According to WC, ordered Ga0.8Al0.2Sb [Imm2] has a ΔEf of -0.13 eV/atom.
At the DFT-r2SCAN level, ordered Mg0.2Hg0.2Zn0.6S0.6Te0.4 [Cm] shows a ΔEf of -0.76 eV/atom.
At the DFT-r2SCAN level, Cs3In2I5 [C2/m] shows a ΔEf of -1.37 eV/atom.
At the BEEF-vdW level, CaCu2SiP [I4mm] shows a ΔEf of -0.50 eV/atom.
According to AM05, MgLuCuP2 [P3m1] (remark: doubtful: it includes the strain energy of another functional's geometry) has a ΔEf of -0.86 eV/atom.
At the MS2 level, ScHfRh2 [Fm-3m] shows a ΔEf of -0.92 eV/atom.
According to DFT-r2SCAN, Hf2GaO [P63/mmc] has a ΔEf of -1.41 eV/atom.
According to AM05, Cs2Te5 [C2/m] (remark: doubtful: it includes the strain energy of another functional's geometry) has a ΔEf of -0.55 eV/atom.
According to DFT-r2SCAN, MgAu2Sn [Fm-3m] has a ΔEf of -0.27 eV/atom.
According to DFT-HSE06, In2B2P3Sb [R3m] has a ΔEf of 0.08 eV/atom.
In the lab, Ga2S3 (Cc) shows a formation enthalpy of -516.3 kJ/mol (298 K). According to PET-OMAD-S (machine-learned potential), monoclinic Ga2S3 [Cc] has a ΔEf of -0.69 eV/atom.
According to PET-OMAD-S (machine-learned potential), ZrWGe2Si2 [P4mm] has a ΔEf of -0.37 eV/atom.
At the AM05 level, Ag2HgGeSSe3 [Cm] shows a ΔEf of -0.19 eV/atom.
According to LAK, CdPbSeTe [P3m1] (remark: doubtful: it includes the strain energy of another functional's geometry) has a ΔEf of -0.54 eV/atom.
According to PET-OMAD-S+D3(BJ) (machine-learned potential), BeCdHgS3 [Cm] has a ΔEf of -0.66 eV/atom.
According to DFT-r2SCAN, HfPtAl [P63/mmc] has a ΔEf of -0.99 eV/atom.
According to DFT-HSE06, MgAg2GeSe4 [I-42m] has a ΔEf of -0.56 eV/atom.
According to DFT-PBEsol, Cs2HfCl2I4 [C2/m] has a ΔEf of -1.65 eV/atom.
According to r2SCAN+rVV10, ordered CdPbP1.5Sb0.5 [C2] has a ΔEf of 0.06 eV/atom.
At the MACE-MPA-0 (machine-learned potential) level, CaZrP2O8 [C2/m] shows a ΔEf of -2.96 eV/atom.
At the LAK level, TaNi2 [Immm] (remark: doubtful: it includes the strain energy of another functional's geometry) shows a ΔEf of -0.22 eV/atom.
According to DFT-r2SCAN, AlZrZn2 [P4/mmm] has a ΔEf of -0.19 eV/atom.
According to optB88-vdW, LaAgZnGa2 [I-4m2] (remark: doubtful: it includes the strain energy of another functional's geometry) has a ΔEf of -0.48 eV/atom.
At the DFT-PBEsol level, SnSi5 [Imm2] shows a ΔEf of 0.07 eV/atom.
At the r2SCAN+rVV10 level, PbHgSeTe [P3m1] (remark: doubtful: it includes the strain energy of another functional's geometry) shows a ΔEf of -0.21 eV/atom.
According to DFT-PBEsol, ordered Mg0.5Zn0.5RbF3 [Fm-3m] has a ΔEf of -2.90 eV/atom.
According to DFT-HSE06, Ru3Ir2Ag [P3m1] (remark: doubtful: it includes the strain energy of another functional's geometry) has a ΔEf of 0.19 eV/atom.
At the DFT (LDA) level, Ag2ZnGeSe2S2 [C2] shows a ΔEf of -0.35 eV/atom.
According to MACE-MPA-0 (machine-learned potential), Ru2Al3 [I4/mmm] has a ΔEf of -0.70 eV/atom.
According to DFT-r2SCAN, Ru2GeAl [P4/mmm] has a ΔEf of -0.51 eV/atom.
According to PET-OMat-S (machine-learned potential), TaNi2Si2 [I4/mmm] has a ΔEf of -0.51 eV/atom.
According to WC, ordered Ta0.5Nb0.5As0.5P0.5 [Pc] (remark: doubtful: it includes the strain energy of another functional's geometry) has a ΔEf of -0.85 eV/atom.